{"compound": "wurtzite ZnO", "space_group": "P6_3mc, #186", "system": "Pt_Zn, charge +1, spin 1/2, about Cs symmetry, nucleus: Zn with 4 O at 1.96 to 1.97 Å, 3.51 Å from the atom with the most spin, mean of 2 alike", "method": "r²SCAN on HSE06 geometries", "remark": "the isotropic part lacks core polarization", "isotropic ⁶⁷Zn hyperfine coupling a [MHz]": -0.44, "axial ⁶⁷Zn hyperfine coupling b (A∥ = a + 2b) [MHz]": 0.85}
{"compound": "indium gallium zinc oxide (InGaZnO4)", "space_group": "P2/m, #10", "system": "V_Zn-H_i pair, Ga and Zn ordered in rows, charge 0, spin 1/2, about C1 symmetry, nucleus: Zn with 4 O at 1.97 to 2.00 Å, 2.0 Å from the atom with the most spin", "method": "PBEsol on HSE06 geometries", "remark": "this charge is never the stable one; the isotropic part lacks core polarization", "isotropic ⁶⁷Zn hyperfine coupling a [MHz]": -16.6, "axial ⁶⁷Zn hyperfine coupling b (A∥ = a + 2b) [MHz]": -2.53}
{"compound": "Si-I", "system": "Al_Si-Zn_Si pair, charge 0, spin 1/2, about Cs symmetry, nucleus: Zn with 3 Si at 2.32 to 2.39 Å and 1 Al at 2.88 Å, part of the defect, 2.39 Å from the atom with the most spin", "method": "DD-PBE0 on HSE06 geometries", "remark": "the cell is far too small for this state; the isotropic part lacks core polarization", "isotropic ⁶⁷Zn hyperfine coupling a [MHz]": -10.4, "axial ⁶⁷Zn hyperfine coupling b (A∥ = a + 2b) [MHz]": 6.74}